Simulation summary

compound & system & functional & remark & result \\
\hline
unsupported 8-cation-layer (100) slab cleaved from ferroelectric o-HfO$_{2}$ (Pca21) & P ∥ c, 2 × (O → 2 F) per face, 25 Å² cell & r²SCAN+rVV10 & not checked against measurements & avg. bond length (cation layer no. 1 from the surface, top/bottom avg.) 2.080 Å; avg. bond length (cation layer no. 2 from the surface, top/bottom avg.) 2.133 Å; avg. bond length (cation layer no. 3 from the surface, top/bottom avg.) 2.131 Å; avg. bond length (cation layer no. 4 from the surface, top/bottom avg.) 2.131 Å \\
unsupported 4-cation-layer (011) slab cleaved from ferroelectric o-ZrO$_{2}$ (Pca21) & polarization along c, 1 F⁻ adsorbed on the positive surface and 1 O replaced by F on the negative surface per 38 Å² cell & r²SCAN+rVV10 & not checked against measurements & average bond length d$_{avg}$ in cation layer 1 counted from the face on the positive side of the polarization 2.084 Å; average bond length d$_{avg}$ in cation layer 2 counted from the face on the positive side of the polarization 2.139 Å; average bond length d$_{avg}$ in cation layer 3 counted from the face on the positive side of the polarization 2.144 Å; average bond length d$_{avg}$ in cation layer 4 counted from the face on the positive side of the polarization 2.084 Å \\
unsupported 8-cation-layer (101) slab cleaved from ferroelectric o-Hf$_{0.5}$Zr$_{0.5}$O$_{2}$ (Pca21) & polarized along c, alternating planes of hafnium and zirconium, 3 oxygen per 37 Å² of each face exchanged for 2 fluorine apiece & r²SCAN+rVV10 & not checked against measurements & average bond length d$_{avg}$ in cation layer 1 counted from the face on the positive side of the polarization 2.038 Å; average bond length d$_{avg}$ in cation layer 2 counted from the face on the positive side of the polarization 2.143 Å; average bond length d$_{avg}$ in cation layer 3 counted from the face on the positive side of the polarization 2.130 Å; average bond length d$_{avg}$ in cation layer 4 counted from the face on the positive side of the polarization 2.119 Å; average bond length d$_{avg}$ in cation layer 5 counted from the face on the positive side of the polarization 2.119 Å; average bond length d$_{avg}$ in cation layer 6 counted from the face on the positive side of the polarization 2.147 Å \\